[Ge(OH)₅]⁻ + C₆H₆O = [Ge(C₆H₅O)(OH)₄]⁻ + H₂O (aqueous), ligand, in any protonation state: phenolate
functional: ωB97M-V/SMD//B3LYP-D4 with 12 explicit outer waters
remark: not checked against measurements, and ωB97M-V/SMD's mean absolute error on binding constants is 2.5 log units
log10(K_eq) at T = 25 °C: 1.0
ΔG°_rxn(25 °C): -5.9 kJ mol⁻¹

reaction [ReO₃(OH)(H₂O)] + C₆H₆O₂ ⇌ [ReO₃(C₆H₅O₂)(H₂O)] + H₂O in aqueous solution, ligand, in any protonation state: catecholate
functional: ωB97M-V/SMD//B3LYP-D4 with 12 explicit outer waters
remark: not checked against measurements, and ωB97M-V/SMD's mean absolute error on binding constants is 2.5 log units; a species may have a lower form; a species often fell apart among outer waters
log10(K_eq) at T = 25 °C: 2.0
ΔG°_rxn(25 °C): -11.4 kJ mol⁻¹

aqueous-phase complexation reaction Zr(OH)₄(H₂O)₂ + C₅H₉NO₄ ⇌ Zr(C₅H₈NO₄)(OH)₃(H₂O) + 2 H₂O, ligand, in any protonation state: L-glutamate
functional: LC-ωPBE-D3(BJ)/SMD//B3LYP-D4 with no outer waters
remark: not checked against measurements, and ωB97M-V/SMD's mean absolute error on binding constants is 9.3 log units
log10(K_eq) at T = 25 °C: 9.7

[WO₄]²⁻(aq) + C₆H₆O(aq) ⇌ [WO₃(C₆H₅O)(OH)]²⁻(aq), ligand, in any protonation state: phenolate
functional: ωB97M-V/SMD//B3LYP-D4 with 12 explicit outer waters
remark: not checked against measurements, and ωB97M-V/SMD's mean absolute error on binding constants is 2.5 log units
log10(K_eq) at T = 25 °C: -3.2
ΔG°_rxn(25 °C): 18.2 kJ mol⁻¹